Relaxed structures from a DFT study of these cases:
- an O vacancy with added 2 H near the interface of amorphous Al2O3 on β-Ga2O3(-201)
- an O vacancy near the interface of amorphous Al2O3 on β-Ga2O3(-201)

They can include metastable forms and reference structures, such as a clean host or a free molecule. Learned potentials proposed many of the starting structures, and made any amorphous part.

A periodic cell (Al48Ga60H2O161), relaxed in r2SCAN:
271
Lattice="10.5862 0 0 0.3246 10.5813 0 0 0 25.3893" pbc="T T T"
Al 6.751 2.97 0.035
Al 0.437 9.911 0.036
Ga 5.948 8.674 0.12
Ga 3.664 6.663 0.239
Ga 7.747 0.17 0.315
Ga 9.916 2.246 0.371
Ga 1.684 4.258 0.47
O 3.365 4.876 0.83
O 5.44 6.948 0.768
O 8.392 3.179 0.91
O 7.6 9.097 0.975
O 9.508 0.505 1.083
O 0.944 2.705 1.106
O 0.413 5.552 1.067
O 4.75 9.975 1.063
O 6.562 1.43 1.194
O 3.851 1.927 1.22
O 8.397 6.073 1.15
O 2.591 7.744 1.245
O 6.06 4.098 1.25
O 10.47 8.542 1.29
O 1.796 10.466 1.288
Ga 6.396 5.933 2.078
Ga 2.074 1.625 2.24
Ga 4.288 3.818 2.163
Ga 8.667 8.132 2.206
Ga 3.196 9.302 2.172
Ga 1.048 7.248 2.254
Ga 5.023 0.805 2.44
Ga 7.232 2.92 2.548
Ga 9.372 5.169 2.59
Ga 10.831 10.161 2.627
O 7.117 7.4 3.135
O 2.725 3.239 3.16
O 4.91 5.355 3.193
O 3.288 0.399 3.291
O 5.486 2.528 3.345
O 7.683 4.638 3.334
O 9.889 6.849 3.289
O 2.055 6.068 3.418
O 4.281 8.213 3.398
O 1.484 8.878 3.395
O 9.241 9.529 3.426
O 0.603 1.124 3.455
O 8.351 1.791 3.523
O 10.483 3.953 3.459
O 6.451 10.271 3.481
Ga 3.752 6.545 4.016
Ga 5.971 8.56 4.047
Ga 1.62 4.399 4.077
Ga 7.768 0.155 4.172
Ga 10.007 2.311 4.174
Ga 3.179 0.544 5.174
Ga 5.359 2.669 5.226
Ga 7.548 4.796 5.229
Ga 9.745 6.938 5.196
Ga 1.37 8.992 5.255
O 4.888 0.968 5.714
O 7.079 3.091 5.724
O 9.274 5.225 5.692
O 0.858 7.311 5.752
O 3.063 9.448 5.752
O 4.204 3.873 5.944
O 1.463 4.515 5.939
O 6.395 5.997 5.943
O 3.646 6.642 5.904
O 5.844 8.742 5.92
O 7.673 0.304 6.003
O 2.04 1.745 5.958
O 9.856 2.424 6.004
O 8.579 8.111 5.956
O 10.774 10.204 5.974
Ga 0.493 1.16 6.996
Ga 8.091 2.056 7.034
Ga 2.662 3.278 6.979
Ga 10.281 4.173 7.005
Ga 4.841 5.408 6.957
Ga 1.891 6.264 6.989
Ga 7.035 7.521 6.978
Ga 4.082 8.38 6.977
Ga 9.221 9.628 7.003
Ga 6.239 10.508 6.999
O 9.308 0.801 8.016
O 6.532 1.473 8.017
O 0.907 2.92 8.005
O 8.718 3.603 8.017
O 3.093 5.037 8
O 0.335 5.689 8.016
O 5.275 7.144 7.993
O 2.522 7.802 7.993
O 7.45 9.26 8.007
O 4.703 9.915 8.004
O 1.527 0.089 8.228
O 3.708 2.215 8.214
O 5.884 4.343 8.216
O 8.077 6.449 8.218
O 10.257 8.551 8.23
Ga 3.225 0.532 8.776
Ga 5.388 2.672 8.803
Ga 7.566 4.788 8.817
Ga 9.767 6.875 8.81
Ga 1.37 8.985 8.788
Ga 9.197 0.913 9.873
Ga 0.789 3.047 9.864
Ga 2.98 5.153 9.867
Ga 5.173 7.255 9.857
Ga 7.348 9.367 9.867
O 0.304 1.363 10.437
O 2.488 3.472 10.433
O 6.863 7.689 10.45
O 9.037 9.814 10.444
O 4.67 5.59 10.459
O 3.117 0.647 10.642
O 8.04 2.115 10.648
O 10.215 4.24 10.645
O 4.005 8.441 10.63
O 6.187 10.575 10.627
O 5.29 2.78 10.671
O 7.468 4.9 10.69
O 1.825 6.338 10.675
O 9.662 6.993 10.68
O 1.251 9.097 10.653
Ga 1.354 0.278 11.64
Ga 6.481 1.53 11.644
Ga 4.64 9.984 11.621
Ga 3.531 2.409 11.675
Ga 8.668 3.658 11.66
Ga 5.698 4.528 11.719
Ga 0.261 5.762 11.686
Ga 7.893 6.627 11.724
Ga 2.457 7.87 11.658
Ga 10.086 8.734 11.677
O 4.737 1.169 12.724
O 1.993 1.798 12.672
O 6.931 3.292 12.748
O 4.135 3.948 12.695
O 6.331 6.057 12.735
O 8.536 8.165 12.692
O 2.88 9.607 12.674
O 10.712 10.278 12.659
O 9.118 5.403 12.791
O 0.686 7.524 12.789
O 5.671 8.915 12.849
O 7.511 0.456 12.859
O 9.707 2.589 12.86
O 1.293 4.682 12.873
O 3.456 6.846 12.961
Ga 9.217 0.901 13.342
Ga 0.824 2.998 13.393
Ga 7.364 9.349 13.397
Ga 2.968 5.148 13.456
Ga 5.158 7.266 13.458
Al 2.801 9.716 14.433
Al 4.677 1.197 14.515
Al 6.887 3.363 14.532
Al 9.144 5.464 14.604
Al 0.571 7.614 14.588
O 6.303 1.746 15.025
O 4.455 10.143 14.96
O 8.538 3.846 15.113
O 0.192 5.951 15.13
O 2.176 8.211 15.149
O 1.302 0.216 15.164
O 9.093 0.972 15.192
O 0.748 2.898 15.232
O 5.667 4.508 15.221
O 7.272 9.47 15.249
O 2.885 5.031 15.273
O 8.023 6.649 15.332
O 5.336 7.355 15.314
O 3.534 2.289 15.361
O 10.002 8.724 15.397
Al 6.433 6.05 15.915
Al 1.871 1.695 16.003
Al 7.325 0.631 16.091
Al 4.071 3.877 16.085
Al 5.576 9.029 16.148
Al 9.656 2.693 16.212
Al 10.511 10.325 16.16
Al 1.365 5.123 16.432
Al 8.473 8.265 16.403
Al 2.365 8.273 16.938
O 5.674 0.09 17.076
O 0.123 1.337 17.133
O 7.999 2.186 17.125
O 10.484 4.145 17.189
O 8.751 10.159 17.214
O 1.529 6.751 17.34
O 6.767 8.041 17.323
O 3.964 9.015 17.256
O 2.653 4.139 17.436
O 6.921 5.215 17.397
O 2.626 1.007 17.541
O 1.054 9.4 17.459
O 5.104 3.464 17.668
O 9.313 7.163 17.708
Al 4.111 0.107 17.899
Al 6.979 3.375 18.086
Al 1.106 0.376 18.263
Al 8.198 5.924 18.351
Al 0.342 7.401 18.645
Al 3.82 4.067 18.713
Al 7.829 0.553 18.759
Al 10.225 4.091 18.914
O 8.47 4.247 18.999
Al 6.647 8.267 19.081
O 6.639 1.897 19.19
O 10.743 5.728 19.538
O 2.149 7.857 19.641
O 4.383 0.407 19.656
O 4.216 5.501 19.665
O 7.456 6.779 19.726
O 4.948 8.314 19.678
O 7.579 9.622 19.661
O 1.21 0.14 19.939
O 9.178 0.662 19.855
O 0.469 2.863 19.875
O 10.333 8.547 19.903
O 3.505 2.906 20.016
Al 3.666 7.132 20.084
Al 5.216 2.005 20.263
Al 10.571 1.239 20.847
Al 1.953 3.054 20.824
Al 1.275 9.053 20.834
Al 9.075 9.573 20.797
Al 4.439 9.67 20.78
O 5.833 3.648 21.02
Al 5.06 5.24 21.338
Al 0.395 5.841 21.271
Al 8.022 6.473 21.368
O 1.698 4.651 21.673
O 9.302 5.228 21.803
O 4.199 6.825 21.77
O 2.954 9.407 21.77
O 8.655 8.008 21.906
O 10.647 10.202 21.873
O 5.371 1.403 21.978
O 1.563 1.814 21.962
O 0.936 7.34 21.994
O 5.613 9.25 22.028
O 9.478 2.155 22.236
O 6.497 6.093 22.177
O 8.171 10.527 22.258
Al 6.192 0.005 22.711
Al 5.537 3.034 22.751
Al 9.073 3.737 22.836
O 4.303 4.372 22.783
Al 5.513 7.615 22.836
Al 9.338 0.518 23.121
Al 2.657 4.74 23.196
H 7.005 4.773 23.29
O 7.255 3.822 23.457
Al 3.117 9.422 23.563
Al 1.738 1.717 23.69
Al 0.996 7.374 23.733
Al 8.64 8.239 23.666
O 6.932 7.93 23.986
O 3.073 0.55 24.097
O 2.077 3.391 24.173
O 2.215 6.142 24.187
O 9.88 7.01 24.221
O 4.294 8.179 24.157
O 1.525 8.972 24.243
O 0.181 1.061 24.332
O 9.438 9.691 24.339
O 5.386 2.427 24.42
O 9.834 4.143 24.366
H 8.095 1.408 24.472
O 6.216 10.482 24.46
Al 4.52 0.96 25.179
Al 9.614 5.637 25.308

A periodic cell (Al48Ga60H2O161), relaxed in r2SCAN:
271
Lattice="10.5862 0 0 0.3246 10.5813 0 0 0 25.3893" pbc="T T T"
Al 0.471 9.905 0.011
Ga 7.823 0.08 0.086
Ga 5.951 8.652 0.108
Ga 3.666 6.65 0.22
Ga 9.903 2.24 0.294
Ga 1.688 4.244 0.442
O 8.296 3.063 0.834
O 3.366 4.862 0.829
O 5.44 6.93 0.77
O 7.618 9.087 0.948
O 9.524 0.483 1.029
O 0.916 2.702 1.083
O 0.437 5.55 1.053
O 8.403 6.002 1.119
O 4.744 9.962 1.078
O 3.866 1.91 1.237
O 6.061 4.097 1.234
O 2.591 7.72 1.24
O 10.472 8.534 1.28
O 1.806 10.459 1.281
O 6.659 1.107 1.414
H 6.892 0.369 2.018
Ga 6.378 5.924 2.094
Ga 2.013 1.623 2.236
Ga 4.27 3.802 2.153
Ga 1.041 7.228 2.236
Ga 8.668 8.136 2.194
Ga 3.178 9.277 2.157
Ga 4.879 0.792 2.52
Ga 7.213 2.894 2.472
Ga 9.356 5.168 2.593
Ga 10.806 10.155 2.595
O 2.7 3.223 3.147
O 7.115 7.395 3.121
O 4.893 5.337 3.195
O 3.21 0.384 3.326
O 5.466 2.519 3.324
O 7.663 4.614 3.312
O 9.871 6.85 3.279
O 0.556 1.119 3.44
O 2.04 6.06 3.42
O 4.273 8.205 3.401
O 1.462 8.871 3.382
O 9.214 9.541 3.41
O 8.314 1.793 3.532
O 10.467 3.947 3.451
O 6.439 10.266 3.503
Ga 3.737 6.535 4.014
Ga 1.604 4.389 4.073
Ga 5.966 8.539 4.056
Ga 7.771 0.152 4.225
Ga 9.973 2.312 4.171
Ga 3.154 0.536 5.215
Ga 5.348 2.669 5.215
Ga 7.53 4.784 5.212
Ga 9.728 6.935 5.193
Ga 1.347 8.99 5.241
O 4.877 0.963 5.705
O 7.061 3.086 5.73
O 9.256 5.22 5.68
O 0.841 7.309 5.747
O 3.04 9.434 5.759
O 4.189 3.868 5.938
O 1.448 4.512 5.935
O 6.385 5.993 5.933
O 3.633 6.636 5.903
O 5.832 8.738 5.925
O 7.66 0.304 6.035
O 2.016 1.747 5.964
O 9.837 2.422 6.004
O 8.566 8.115 5.952
O 10.754 10.202 5.973
Ga 0.472 1.159 7.002
Ga 8.076 2.061 7.049
Ga 2.647 3.28 6.983
Ga 10.266 4.171 7
Ga 4.831 5.402 6.952
Ga 1.877 6.262 6.984
Ga 7.024 7.516 6.979
Ga 4.069 8.371 6.98
Ga 9.213 9.621 7.021
Ga 6.224 10.507 7.013
O 9.299 0.802 8.024
O 6.515 1.473 8.025
O 0.893 2.921 8.006
O 8.707 3.606 8.019
O 3.082 5.033 7.997
O 0.322 5.687 8.009
O 5.267 7.139 7.993
O 2.511 7.793 7.996
O 7.439 9.256 8.014
O 4.684 9.915 8
O 1.517 0.084 8.225
O 3.697 2.21 8.208
O 5.873 4.342 8.212
O 8.07 6.446 8.213
O 10.252 8.544 8.233
Ga 3.211 0.532 8.781
Ga 5.372 2.674 8.806
Ga 7.553 4.79 8.819
Ga 9.759 6.87 8.814
Ga 1.365 8.98 8.791
Ga 9.197 0.915 9.883
Ga 0.786 3.05 9.866
Ga 2.976 5.155 9.867
Ga 5.171 7.255 9.859
Ga 7.346 9.366 9.876
O 0.307 1.363 10.434
O 2.488 3.472 10.426
O 6.862 7.686 10.446
O 9.038 9.812 10.442
O 4.668 5.588 10.454
O 3.116 0.648 10.643
O 8.037 2.119 10.646
O 10.212 4.245 10.642
O 4.004 8.444 10.627
O 6.184 10.577 10.625
O 5.287 2.782 10.671
O 7.465 4.902 10.688
O 1.822 6.342 10.671
O 9.661 6.994 10.68
O 1.251 9.098 10.653
Ga 1.355 0.281 11.645
Ga 6.48 1.533 11.647
Ga 4.64 9.985 11.625
Ga 3.531 2.413 11.677
Ga 8.666 3.661 11.661
Ga 5.697 4.531 11.721
Ga 0.26 5.765 11.687
Ga 7.891 6.63 11.727
Ga 2.457 7.872 11.661
Ga 10.088 8.736 11.681
O 4.739 1.171 12.723
O 1.993 1.803 12.667
O 6.933 3.296 12.747
O 4.134 3.951 12.691
O 6.329 6.061 12.731
O 8.534 8.169 12.687
O 2.883 9.609 12.675
O 10.712 10.282 12.655
O 9.12 5.407 12.788
O 0.692 7.528 12.79
O 5.676 8.915 12.844
O 7.515 0.456 12.852
O 9.71 2.59 12.852
O 1.298 4.683 12.866
O 3.46 6.847 12.957
Ga 9.219 0.905 13.343
Ga 0.825 3.002 13.392
Ga 7.365 9.353 13.4
Ga 2.97 5.15 13.457
Ga 5.159 7.269 13.464
Al 2.812 9.72 14.437
Al 4.686 1.202 14.516
Al 6.895 3.371 14.535
Al 9.153 5.471 14.603
Al 0.586 7.619 14.594
O 6.313 1.751 15.018
O 4.467 10.147 14.957
O 8.551 3.851 15.104
O 0.204 5.954 15.124
O 1.313 0.226 15.154
O 9.103 0.975 15.189
O 0.757 2.904 15.226
O 5.675 4.518 15.215
O 2.192 8.216 15.153
O 7.28 9.477 15.248
O 2.894 5.034 15.271
O 8.031 6.658 15.321
O 5.342 7.361 15.315
O 3.545 2.297 15.355
O 10.012 8.732 15.388
Al 6.445 6.06 15.918
Al 1.882 1.702 15.999
Al 7.334 0.64 16.094
Al 4.084 3.883 16.088
Al 9.665 2.7 16.21
Al 5.586 9.037 16.154
Al 10.524 10.33 16.157
Al 1.38 5.127 16.433
Al 8.487 8.271 16.402
Al 2.382 8.28 16.949
O 5.687 0.101 17.074
O 0.137 1.346 17.125
O 8.007 2.193 17.111
O 10.499 4.151 17.185
O 8.761 10.161 17.211
O 1.544 6.753 17.335
O 6.776 8.042 17.317
O 3.982 9.028 17.264
O 2.672 4.145 17.436
O 6.948 5.21 17.384
O 1.071 9.415 17.444
O 2.643 1.017 17.536
O 5.121 3.471 17.662
O 9.341 7.157 17.684
Al 4.129 0.124 17.909
Al 6.994 3.374 18.088
Al 1.121 0.385 18.255
Al 8.233 5.912 18.33
Al 0.357 7.386 18.644
Al 3.842 4.073 18.715
Al 7.833 0.542 18.764
Al 10.245 4.082 18.911
O 8.492 4.235 18.988
Al 6.661 8.245 19.082
O 6.653 1.893 19.189
O 10.757 5.718 19.539
O 2.164 7.866 19.62
O 4.404 0.414 19.667
O 4.229 5.507 19.666
O 7.507 6.773 19.692
O 4.964 8.296 19.699
O 7.586 9.609 19.657
O 9.191 0.652 19.845
O 1.227 0.14 19.926
O 0.497 2.854 19.861
O 10.35 8.545 19.883
O 3.532 2.909 20.013
Al 3.662 7.124 20.102
Al 5.245 2.029 20.288
Al 10.585 1.241 20.834
Al 1.979 3.047 20.817
Al 1.287 9.054 20.815
Al 9.09 9.55 20.782
Al 4.443 9.668 20.771
O 5.869 3.67 21
Al 5.077 5.247 21.347
Al 0.396 5.81 21.279
Al 8.025 6.441 21.348
O 1.725 4.638 21.67
O 9.308 5.203 21.808
O 4.133 6.81 21.799
O 2.958 9.405 21.761
O 1.596 1.798 21.944
O 8.684 7.975 21.876
O 10.668 10.187 21.852
O 5.427 1.442 22.005
O 0.949 7.319 21.979
O 5.594 9.274 22.045
O 6.459 6.192 22.067
O 9.51 2.148 22.22
O 8.19 10.496 22.244
Al 6.211 0.014 22.696
Al 5.679 3.08 22.774
Al 8.997 3.714 22.846
O 4.359 4.359 22.804
Al 5.52 7.609 22.807
Al 9.364 0.508 23.082
Al 2.708 4.732 23.178
O 7.302 3.7 23.474
Al 3.147 9.418 23.549
Al 8.659 8.181 23.626
Al 1.77 1.709 23.667
Al 1.026 7.358 23.713
O 6.947 7.929 23.972
O 3.111 0.547 24.092
O 2.105 3.383 24.159
O 2.244 6.127 24.183
O 9.911 6.973 24.202
O 4.319 8.179 24.165
O 1.559 8.953 24.236
O 0.218 1.029 24.303
O 9.476 9.632 24.295
H 8.181 1.318 24.394
O 9.839 4.077 24.391
O 5.452 2.433 24.504
O 6.263 10.489 24.464
Al 4.549 0.974 25.177
Al 6.824 3.351 25.18
Al 9.643 5.609 25.289

A periodic cell (Al48Ga60H2O161, charge +2), relaxed in r2SCAN:
271
Lattice="10.5862 0 0 0.3246 10.5813 0 0 0 25.3893" pbc="T T T"
Al 0.458 9.913 0.02
Ga 6.024 8.65 0.128
Ga 3.695 6.684 0.245
Ga 7.808 0.237 0.293
Ga 9.949 2.331 0.399
Al 5.643 2.803 0.406
Ga 1.755 4.284 0.43
O 5.457 6.977 0.845
O 3.433 4.87 0.916
O 7.622 9.174 1.004
O 9.55 0.552 1.115
O 4.152 1.945 1.091
O 1.066 2.699 1.089
O 0.399 5.502 1.068
O 4.737 9.954 1.059
O 8.376 6.159 1.19
O 6.681 1.552 1.25
O 2.596 7.713 1.288
O 10.483 8.546 1.314
O 1.825 10.478 1.317
O 6.046 4.175 1.354
O 8.873 3.445 1.461
Ga 6.475 6 2.136
Ga 8.691 8.105 2.174
Ga 3.183 9.311 2.154
Ga 1.973 1.64 2.338
Ga 1.032 7.228 2.273
Ga 5.046 0.846 2.462
Ga 7.341 2.977 2.511
Ga 4.275 4.032 2.468
Ga 9.405 5.018 2.537
Ga 10.81 10.148 2.621
O 2.734 3.248 3.213
O 7.139 7.474 3.17
O 3.289 0.499 3.261
O 4.958 5.516 3.329
O 9.91 6.775 3.27
O 5.48 2.61 3.369
O 7.665 4.714 3.386
O 2.093 6.061 3.427
O 4.278 8.306 3.418
O 1.482 8.882 3.408
O 9.24 9.51 3.436
O 0.561 1.113 3.498
O 6.456 10.318 3.482
O 8.322 1.807 3.607
O 10.538 3.956 3.587
Ga 1.633 4.429 4.147
Ga 3.72 6.676 4.069
Ga 5.981 8.613 4.052
Ga 7.786 0.149 4.182
Ga 9.982 2.32 4.211
Ga 3.187 0.576 5.181
Ga 9.756 6.934 5.169
Ga 5.391 2.685 5.262
Ga 7.559 4.821 5.263
Ga 1.369 9.011 5.271
O 4.904 0.978 5.692
O 9.283 5.241 5.72
O 0.87 7.315 5.728
O 3.074 9.473 5.726
O 7.098 3.115 5.751
O 2.044 1.779 5.943
O 4.213 3.898 5.934
O 3.644 6.685 5.926
O 8.596 8.109 5.941
O 5.856 8.758 5.909
O 7.678 0.299 6.005
O 9.865 2.437 6.032
O 1.49 4.544 5.978
O 6.398 6.017 5.959
O 10.776 10.225 5.972
Ga 0.5 1.179 7.011
Ga 2.676 3.3 7.005
Ga 10.283 4.19 7.034
Ga 4.849 5.429 6.977
Ga 1.887 6.291 7.016
Ga 7.048 7.535 6.984
Ga 4.084 8.407 6.989
Ga 9.226 9.633 7.006
Ga 6.253 10.519 6.999
Ga 8.106 2.068 7.055
O 9.313 0.808 8.016
O 6.532 1.488 7.996
O 0.921 2.935 8.008
O 8.724 3.619 8.024
O 3.108 5.062 8.003
O 0.339 5.71 8.018
O 5.276 7.167 7.99
O 2.513 7.84 7.975
O 7.456 9.263 7.998
O 4.707 9.941 7.978
O 1.549 0.097 8.198
O 3.732 2.217 8.186
O 5.897 4.346 8.2
O 8.089 6.452 8.203
O 10.272 8.554 8.203
Ga 3.235 0.547 8.781
Ga 5.4 2.682 8.81
Ga 7.569 4.802 8.825
Ga 9.767 6.893 8.814
Ga 1.367 9.011 8.795
Ga 9.202 0.916 9.885
Ga 0.798 3.05 9.88
Ga 2.991 5.158 9.884
Ga 5.18 7.263 9.867
Ga 7.354 9.371 9.874
O 0.322 1.354 10.403
O 2.508 3.466 10.398
O 4.69 5.587 10.433
O 6.878 7.685 10.421
O 9.052 9.806 10.411
O 5.86 0.004 10.594
O 3.123 0.651 10.627
O 8.037 2.124 10.619
O 10.216 4.249 10.62
O 1.826 6.35 10.648
O 4.004 8.454 10.602
O 1.254 9.104 10.64
O 5.297 2.782 10.658
O 7.474 4.903 10.678
O 9.668 7 10.666
Ga 1.357 0.283 11.643
Ga 6.486 1.532 11.642
Ga 4.645 9.99 11.619
Ga 3.536 2.413 11.675
Ga 8.672 3.661 11.657
Ga 5.705 4.53 11.721
Ga 0.264 5.768 11.68
Ga 7.896 6.631 11.723
Ga 2.459 7.876 11.653
Ga 10.088 8.737 11.677
O 1.99 1.809 12.643
O 10.711 10.284 12.633
O 4.738 1.163 12.704
O 6.934 3.287 12.729
O 4.134 3.957 12.667
O 6.332 6.064 12.71
O 8.536 8.17 12.669
O 2.882 9.608 12.657
O 7.524 0.443 12.821
O 9.721 2.577 12.822
O 1.307 4.676 12.836
O 9.123 5.404 12.765
O 0.69 7.524 12.771
O 5.686 8.908 12.814
O 3.467 6.843 12.928
Ga 9.22 0.9 13.341
Ga 0.825 3.004 13.389
Ga 7.368 9.35 13.399
Ga 2.971 5.152 13.451
Ga 5.161 7.269 13.451
Al 2.8 9.707 14.426
Al 4.678 1.18 14.505
Al 6.892 3.349 14.526
Al 9.145 5.459 14.588
Al 0.57 7.605 14.582
O 4.459 10.122 14.934
O 6.306 1.726 14.992
O 1.301 0.216 15.138
O 8.55 3.838 15.066
O 0.197 5.936 15.101
O 2.176 8.199 15.13
O 9.095 0.953 15.178
O 0.748 2.901 15.218
O 5.668 4.495 15.196
O 7.277 9.458 15.24
O 3.532 2.277 15.331
O 2.89 5.026 15.257
O 8.022 6.641 15.308
O 5.339 7.343 15.295
O 9.999 8.716 15.384
Al 6.436 6.036 15.902
Al 1.871 1.692 15.989
Al 7.32 0.634 16.094
Al 4.072 3.86 16.066
Al 5.579 9.012 16.137
Al 10.516 10.317 16.147
Al 9.646 2.692 16.197
Al 1.36 5.101 16.416
Al 8.473 8.246 16.393
Al 2.359 8.252 16.924
O 5.664 0.075 17.05
O 0.122 1.331 17.118
O 7.991 2.212 17.058
O 10.469 4.137 17.175
O 3.962 8.99 17.24
O 8.737 10.155 17.22
O 1.524 6.728 17.324
O 6.765 8.021 17.31
O 2.641 4.102 17.403
O 6.928 5.191 17.373
O 1.056 9.393 17.437
O 2.628 0.992 17.518
O 5.099 3.445 17.649
O 9.316 7.138 17.692
Al 4.101 0.08 17.871
Al 6.976 3.349 18.064
Al 1.11 0.366 18.241
Al 8.209 5.886 18.328
Al 0.339 7.353 18.641
Al 3.803 4.034 18.688
Al 7.812 0.474 18.781
Al 10.213 4.05 18.9
O 8.46 4.211 18.993
O 6.643 1.839 19.137
Al 6.641 8.21 19.071
O 10.734 5.683 19.537
O 4.372 0.357 19.629
O 4.17 5.478 19.64
O 2.123 7.823 19.626
O 7.473 6.736 19.708
O 4.946 8.261 19.683
O 7.559 9.562 19.689
O 1.193 0.113 19.917
O 9.151 0.6 19.886
O 0.443 2.817 19.869
O 10.325 8.495 19.909
O 3.476 2.848 19.962
Al 3.636 7.102 20.074
Al 5.205 1.962 20.189
Al 10.557 1.196 20.839
Al 1.945 3.001 20.789
Al 1.268 9.034 20.796
Al 9.075 9.51 20.806
Al 4.443 9.627 20.761
O 5.771 3.621 20.9
Al 5.041 5.212 21.283
Al 0.396 5.773 21.268
Al 8.042 6.417 21.345
O 1.71 4.591 21.66
O 2.94 9.339 21.729
O 9.317 5.168 21.83
O 4.168 6.783 21.767
O 5.442 1.354 21.894
O 1.576 1.771 21.944
O 8.666 7.945 21.914
O 10.67 10.144 21.881
O 0.945 7.244 22.034
O 6.485 6.079 22.122
O 5.575 9.213 22.061
O 9.503 2.084 22.249
O 8.194 10.44 22.308
Al 5.591 2.996 22.649
Al 6.528 10.547 22.682
Al 9.014 3.651 22.823
O 4.344 4.35 22.762
Al 5.511 7.553 22.818
H 6.988 4.714 23.019
Al 9.372 0.46 23.129
O 7.225 3.764 23.189
Al 2.691 4.694 23.153
Al 3.06 9.285 23.504
Al 1.729 1.678 23.661
Al 8.647 8.199 23.663
Al 0.962 7.269 23.766
O 6.932 7.88 24.002
O 2.986 0.41 24.059
O 2.107 3.354 24.165
O 4.26 8.071 24.17
O 5.181 2.298 24.25
O 2.201 6.029 24.259
O 9.845 6.917 24.251
O 1.51 8.866 24.277
O 0.21 1.014 24.355
O 9.719 3.993 24.442
O 9.467 9.64 24.369
H 8.209 1.414 24.538
O 6.219 10.436 24.456
Al 4.408 0.718 25.068
Al 9.541 5.551 25.341
